Relaxed structures from a DFT study of the etch step *YF + HF(g) → *YF-F + H (on 1 O) (HF splitting its H-F bond; once the site has reacted with 1 HF) on bare bixbyite Y2O3(111)

They can include metastable forms, forms that only their symmetry keeps from distorting, and reference structures, such as a clean host or a free molecule. Many lattices were held, and may come from another functional. Learned potentials proposed many of the starting structures, and made any amorphous part.

A slab (1 F, 1 H, 72 O and 48 Y atoms), relaxed in r2SCAN+rVV10 with the first 40 atoms held:
122
Lattice="14.9658 0 0 -7.4829 12.9608 0 0 0 25" pbc="T T F"
O -0.028 6.558 6
O -1.793 9.699 6
O 1.81 9.658 6.001
O 3.585 6.307 6.317
O -3.818 6.697 6.316
O 0.222 12.912 6.317
O 9.199 3.11 6.449
O 7.665 6.412 6.45
O 10.955 0.029 6.457
O 5.573 3.434 6.451
O 2.027 3.454 6.459
O 9.457 9.473 6.458
Y -0.003 8.639 6.75
Y 7.278 2.026 6.811
Y 9.565 5.29 6.811
Y 5.596 5.64 6.811
Y -1.866 5.791 6.893
Y 3.394 8.45 6.894
Y -1.538 11.675 6.894
Y 11.103 2.109 7.04
Y 3.754 2.286 7.041
Y 1.62 5.534 7.039
Y 7.582 8.562 7.041
Y -3.504 8.785 7.039
Y 1.873 11.597 7.039
Y 0.318 2.337 7.259
Y -5.621 11.512 7.259
Y 5.294 12.068 7.259
O 1.976 0.774 7.368
O 13.301 1.325 7.368
O 7.161 10.857 7.368
O 5.379 0.816 7.641
O 11.563 4.25 7.64
O 5.496 7.889 7.642
O -0.355 4.382 7.806
O 3.86 10.463 7.806
O -3.515 11.071 7.805
O -1.696 7.598 8.076
O 1.743 7.694 8.076
O -0.058 10.624 8.076
O 7.532 2.298 8.97
O 5.664 5.274 8.98
O 9.204 5.411 8.972
O 11.005 1.901 9.211
O 3.627 2.486 9.219
O 7.821 8.571 9.21
O 2.04 12.129 9.349
O 1.997 5.137 9.381
O -4.061 8.653 9.357
O -5.81 11.655 9.443
O 5.521 12.15 9.438
O 0.273 2.099 9.459
Y 2.142 0.885 9.823
Y 5.598 1.322 9.839
Y 11.013 4.162 9.809
Y 5.848 7.438 9.799
Y 7.177 10.666 9.81
Y 13.111 1.385 9.895
Y -0.008 4.319 10.035
Y 7.474 4.323 10.01
Y -3.746 10.799 10.014
Y 3.735 10.803 10.012
Y 9.093 1.19 10.177
Y 3.94 4.477 10.237
Y 1.825 7.266 10.228
Y 9.381 7.296 10.226
Y -2.144 7.759 10.198
Y 0.297 10.926 10.213
O -0.292 6.534 10.615
O -1.716 9.941 10.566
O 12.942 3.482 10.725
O 5.465 9.441 10.666
O 2.013 9.471 10.655
O -3.448 12.948 10.689
O 11.333 6.15 10.824
O 3.961 6.744 10.837
O 7.174 0.057 10.858
O 9.271 3.406 11.033
O 5.754 3.238 11.064
O 7.402 6.362 11.061
O 1.686 1.059 11.962
O 7.501 10.997 11.965
O 13.134 0.86 12.052
O -3.985 10.551 12.236
O 3.763 11.142 12.214
O 9.518 0.851 12.27
O 0.341 4.258 12.253
O 3.391 4.39 12.41
O 9.577 7.839 12.397
O 0.25 10.661 12.535
O 1.649 7.364 12.727
O -1.998 7.86 12.672
Y -0.321 6.312 12.797
Y -1.87 10.086 12.76
Y 2.202 9.672 12.882
Y 5.615 9.921 12.895
Y -1.671 3.082 13.031
Y 11.207 6.361 12.998
Y 3.828 6.536 13.008
Y -3.932 12.825 13.005
Y 9.021 9.941 13.133
Y 0.083 12.923 13.114
Y 0.046 0.057 13.181
Y 1.868 2.873 13.16
Y 9.345 3.023 13.202
Y 5.426 3.326 13.235
Y 7.676 6.61 13.227
Y 11.33 0.166 13.26
O 7.327 2.185 13.593
O -2.045 5.176 13.591
O 9.373 5.223 13.591
O 5.759 5.523 13.593
O 4.033 8.621 13.58
O -1.922 12.133 13.574
O 3.81 1.949 13.735
O 7.258 8.704 13.728
O 11.332 2.319 13.791
O 0.017 2.065 14.039
O -5.712 11.928 14.021
O 5.691 11.89 14.266
F 2.01 11.955 14.264
H 5.802 11.732 15.209

A slab (2 F, 2 H, 72 O and 48 Y atoms), relaxed in r2SCAN+rVV10 with the first 40 atoms held:
124
Lattice="14.9658 0 0 -7.4829 12.9608 0 0 0 25" pbc="T T F"
O -0.028 6.558 6
O -1.793 9.699 6
O 1.81 9.658 6.001
O 3.585 6.307 6.317
O -3.818 6.697 6.316
O 0.222 12.912 6.317
O 9.199 3.11 6.449
O 7.665 6.412 6.45
O 10.955 0.029 6.457
O 5.573 3.434 6.451
O 2.027 3.454 6.459
O 9.457 9.473 6.458
Y -0.003 8.639 6.75
Y 7.278 2.026 6.811
Y 9.565 5.29 6.811
Y 5.596 5.64 6.811
Y -1.866 5.791 6.893
Y 3.394 8.45 6.894
Y -1.538 11.675 6.894
Y 11.103 2.109 7.04
Y 3.754 2.286 7.041
Y 1.62 5.534 7.039
Y 7.582 8.562 7.041
Y -3.504 8.785 7.039
Y 1.873 11.597 7.039
Y 0.318 2.337 7.259
Y -5.621 11.512 7.259
Y 5.294 12.068 7.259
O 1.976 0.774 7.368
O 13.301 1.325 7.368
O 7.161 10.857 7.368
O 5.379 0.816 7.641
O 11.563 4.25 7.64
O 5.496 7.889 7.642
O -0.355 4.382 7.806
O 3.86 10.463 7.806
O -3.515 11.071 7.805
O -1.696 7.598 8.076
O 1.743 7.694 8.076
O -0.058 10.624 8.076
O 7.549 2.281 8.978
O 5.673 5.275 8.979
O 9.205 5.399 8.978
O 11.002 1.894 9.221
O 3.632 2.487 9.218
O 7.815 8.573 9.217
O -4.07 8.642 9.349
O 0.289 2.108 9.449
O 2.01 5.141 9.37
O -5.815 11.658 9.439
O 2.036 12.135 9.362
O 5.515 12.156 9.441
Y 2.15 0.885 9.818
Y 5.599 1.324 9.834
Y 11.009 4.15 9.813
Y 5.849 7.445 9.804
Y 7.171 10.671 9.815
Y 13.131 1.4 9.864
Y 0.007 4.332 10.022
Y 7.477 4.315 10.012
Y -3.754 10.791 10.007
Y 3.727 10.816 10.032
Y 9.096 1.174 10.231
Y 3.947 4.48 10.234
Y 1.835 7.269 10.221
Y 9.379 7.29 10.231
Y -2.151 7.75 10.194
Y 0.288 10.92 10.21
O -1.733 9.929 10.546
O -0.283 6.545 10.604
O 2.018 9.469 10.644
O -2.004 3.501 10.693
O 5.451 9.454 10.679
O -3.441 12.941 10.679
O 11.325 6.138 10.827
O 3.968 6.746 10.835
O 7.164 0.062 10.866
O 5.757 3.238 11.062
O 9.265 3.373 11.054
O 7.401 6.354 11.062
O 13.216 0.889 12.015
O 1.714 1.069 11.956
O 7.505 10.999 11.963
O 0.363 4.275 12.241
O -4 10.538 12.217
O 3.707 11.169 12.273
O 9.505 0.767 12.375
O 3.403 4.397 12.407
O 9.581 7.828 12.407
O 0.216 10.644 12.476
O 1.657 7.365 12.717
O -2.004 7.85 12.653
Y -1.89 10.064 12.743
Y -0.313 6.331 12.788
Y 2.164 9.639 12.88
Y 5.603 9.932 12.911
Y -1.611 3.128 12.993
Y 11.206 6.339 13.001
Y 3.84 6.54 13.007
Y -3.933 12.82 12.994
Y 9.015 9.936 13.133
Y 0.004 12.912 13.107
Y 0.088 0.064 13.184
Y 11.469 0.252 13.225
Y 1.89 2.881 13.156
Y 9.336 3.011 13.221
Y 5.428 3.329 13.234
Y 7.678 6.608 13.229
O 7.302 2.167 13.593
O -2.014 5.198 13.598
O 9.368 5.21 13.6
O 5.762 5.526 13.595
O 4.021 8.625 13.578
O -1.955 12.098 13.586
O 3.823 1.945 13.728
O 11.375 2.411 13.657
O 7.246 8.699 13.713
O 0.046 2.08 14.034
O -5.688 11.921 14.014
O 5.771 11.904 14.216
F 1.52 11.503 14.546
H 2.394 12.119 15.098
H 5.687 11.83 15.172
F 3.228 12.742 15.369

A slab (2 F, 2 H, 72 O and 48 Y atoms), relaxed in r2SCAN+rVV10 with the first 40 atoms held:
124
Lattice="14.9658 0 0 -7.4829 12.9608 0 0 0 25" pbc="T T F"
O -0.028 6.558 6
O -1.793 9.699 6
O 1.81 9.658 6.001
O 3.585 6.307 6.317
O -3.818 6.697 6.316
O 0.222 12.912 6.317
O 9.199 3.11 6.449
O 7.665 6.412 6.45
O 10.955 0.029 6.457
O 5.573 3.434 6.451
O 2.027 3.454 6.459
O 9.457 9.473 6.458
Y -0.003 8.639 6.75
Y 7.278 2.026 6.811
Y 9.565 5.29 6.811
Y 5.596 5.64 6.811
Y -1.866 5.791 6.893
Y 3.394 8.45 6.894
Y -1.538 11.675 6.894
Y 11.103 2.109 7.04
Y 3.754 2.286 7.041
Y 1.62 5.534 7.039
Y 7.582 8.562 7.041
Y -3.504 8.785 7.039
Y 1.873 11.597 7.039
Y 0.318 2.337 7.259
Y -5.621 11.512 7.259
Y 5.294 12.068 7.259
O 1.976 0.774 7.368
O 13.301 1.325 7.368
O 7.161 10.857 7.368
O 5.379 0.816 7.641
O 11.563 4.25 7.64
O 5.496 7.889 7.642
O -0.355 4.382 7.806
O 3.86 10.463 7.806
O -3.515 11.071 7.805
O -1.696 7.598 8.076
O 1.743 7.694 8.076
O -0.058 10.624 8.076
O 7.551 2.281 8.976
O 5.664 5.272 8.974
O 9.205 5.405 8.971
O 11.006 1.906 9.221
O 3.631 2.483 9.219
O 7.821 8.568 9.211
O -4.066 8.646 9.35
O 1.998 5.139 9.376
O -5.812 11.657 9.438
O 2.044 12.135 9.363
O 5.522 12.154 9.446
O 0.269 2.1 9.462
Y 2.142 0.884 9.824
Y 5.606 1.316 9.842
Y 11.009 4.165 9.801
Y 5.847 7.44 9.8
Y 7.175 10.665 9.814
Y 13.105 1.381 9.918
Y 0 4.329 10.018
Y 7.468 4.321 9.993
Y -3.754 10.794 10.009
Y 3.737 10.8 10.022
Y 9.11 1.182 10.22
Y 3.94 4.477 10.23
Y 1.83 7.275 10.23
Y 9.378 7.295 10.228
Y -2.15 7.756 10.194
Y 0.293 10.917 10.211
O -0.289 6.539 10.61
O -1.732 9.933 10.55
O -2.019 3.499 10.718
O 5.466 9.439 10.66
O 2.016 9.474 10.653
O -3.441 12.944 10.683
O 11.328 6.143 10.824
O 3.96 6.742 10.833
O 7.195 0.061 10.88
O 9.261 3.41 11.046
O 5.756 3.238 11.058
O 7.401 6.352 11.054
O 1.688 1.056 11.959
O 7.508 10.999 11.961
O 13.097 0.929 12.104
O 0.34 4.256 12.248
O -3.997 10.546 12.225
O 3.766 11.129 12.226
O 9.547 0.902 12.357
O 3.389 4.384 12.4
O 9.584 7.832 12.397
O 0.21 10.628 12.49
O 1.647 7.359 12.722
O -2.008 7.849 12.664
Y -1.888 10.072 12.749
Y -0.321 6.333 12.791
Y 2.19 9.685 12.9
Y 5.621 9.9 12.911
Y -1.569 3.119 12.98
Y 11.202 6.352 12.997
Y 3.819 6.538 13.006
Y -3.931 12.817 13
Y 9.017 9.942 13.14
Y 0.079 12.883 13.123
Y 0.043 0.045 13.208
Y 1.887 2.863 13.156
Y 9.239 3.038 13.192
Y 5.404 3.329 13.227
Y 7.668 6.606 13.222
Y 11.336 0.069 13.375
O 7.29 2.182 13.588
O -2.033 5.176 13.582
O 9.36 5.216 13.594
O 5.752 5.519 13.585
O 4.023 8.611 13.573
O -1.924 12.119 13.573
O 3.811 1.942 13.733
O 7.266 8.682 13.712
O 11.332 2.503 13.93
O 0.039 2.079 14.037
O -5.696 11.93 14.012
F 1.91 11.758 14.157
O 5.801 11.793 14.212
H 11.436 2.169 14.843
H 5.574 11.947 15.139
F 11.478 0.43 15.461
